Calculated properties

Within HISS, Sc3Pt2Zn in P4/mmm is found to have a shear modulus (Hill average) of 62.94 GPa, a Young's modulus (Hill average) of 160.2 GPa, an elastic constant C11 of 193.7 GPa, an elastic constant C12 of 94.69 GPa, an elastic constant C13 of 74.92 GPa and an elastic constant C33 of 181.8 GPa.
half-Heusler HfIrAs was studied in PET-OMat-S (machine-learned potential), where its shear modulus (Hill average) equals 56.53 GPa, its Young's modulus (Hill average) equals 152.9 GPa, its elastic constant C11 equals 229.3 GPa, its elastic constant C12 equals 144.3 GPa, its elastic constant C44 equals 68.43 GPa and its Poisson's ratio (Hill average) equals 0.352.